SrRh₆GeAs₃ (P6̄m2), V_As (q = 0) defect, supercell size: 33 atoms; DFT-r2SCAN; density of states within about 0.4 eV of the Fermi energy 0.463 states/eV per atom
CoPtNi₃Al₃ (P4mm), Ni_Co (q = 0) defect, supercell size: 32 atoms; DFT-HSE06; density of states within about 0.4 eV of the Fermi energy 0.366 states/eV per atom
Hf₄NbCN₄ (Cm), V_N (q = 0) defect (site 4 of 4), supercell size: 30 atoms; DFT-HSE06; density of states within about 0.4 eV of the Fermi energy 0.274 states/eV per atom
Mg₂YPd₃ (P4/mmm), La_Y defect, on 1 of 4 sublattice sites; MS0; density of states within about 0.4 eV of the Fermi energy 0.431 states/eV per atom
Cu3SbS4 (Pmn21), Cr substituting for Cu (site 1 of 2), 1 in 12; r2SCAN+rVV10; density of states within about 0.4 eV of the Fermi energy 0.388 states/eV per atom
Cu₂ZnSnSe₂Te₂ (Fmm2), Zn_Cu (q = 0) defect, supercell size: 32 atoms; BEEF-vdW; density of states within about 0.4 eV of the Fermi energy 0.202 states/eV per atom
beta1-Cu₃Al; WC; density of states within about 0.4 eV of the Fermi energy 0.263 states/eV per atom
Mn₁₂Co₁₂WGe₁₁ (P6̄2m); DFT-r2SCAN; density of states within about 0.4 eV of the Fermi energy 0.618 states/eV per atom; spin polarisation near the Fermi level -16.73 %; highest spin magnetic moment among all atomic sites 3.350 μB